Simulation summary

HfTiSnSe3S3 (space group Cm) by r2SCAN+D3(BJ) => ΔHf -1.17 eV per atom
Ag2BiAlS4 (space group Pmn21) by HSE06 hybrid DFT => ΔHf -0.55 eV per atom
SrMn2C2 (space group I4/mmm) by SevenNet-l3i5 (machine-learned potential) => ΔHf -0.15 eV per atom
LaCu2Zn4 (space group I4/mmm) by MS-B86bl (remark: doubtful: it includes the strain energy of another functional's geometry) => ΔHf -0.21 eV per atom
TaNb2W3 (space group P4/mmm) by r2SCAN meta-GGA => ΔHf -0.06 eV per atom
Zr5NbB3C2 (space group C2/m) by r2SCAN meta-GGA => ΔHf -0.71 eV per atom
pyrite-type SnN2 by HSE06 hybrid DFT (remark: doubtful) => ΔHf 0.49 eV per atom
CdSnZn2Te4 (space group C2/m) by optPBE-vdW (remark: doubtful: it includes the strain energy of another functional's geometry) => ΔHf -0.25 eV per atom
magnesium scandium selenide spinel by PET-MAD-S 1.6 (machine-learned potential) => ΔHf -1.84 eV per atom
IrRhZnSi (space group F-43m) by HSE06 hybrid DFT (remark: doubtful: it includes the strain energy of another functional's geometry) => ΔHf -0.70 eV per atom
CdSn4Te5 (space group I4/mmm) by DFT (PBEsol) => ΔHf -0.28 eV per atom
FeCo3Ni4 (space group R3m) by PET-OMat-S (machine-learned potential) => ΔHf 0.01 eV per atom